crystal  symmetry  theory  phonon free energy at 50 K [meV/atom]  phonon free energy at 100 K [meV/atom]  phonon free energy at 200 K [meV/atom]  phonon free energy at 298 K [meV/atom]  phonon free energy at 600 K [meV/atom]  phonon free energy at 1000 K [meV/atom]
CsVP2S7  C2  r2SCAN  45  41  24  -3  -125  -343
Cu2ZnGeTe3S  Cm  r2SCAN+rVV10  27  21  -2  -36  -183  -439
Sr2Ga2O5  Pbca  r2SCAN  59  57  46  26  -71  -255
Li4TaN3  Ibca  r2SCAN  79  78  72  60  -10  -157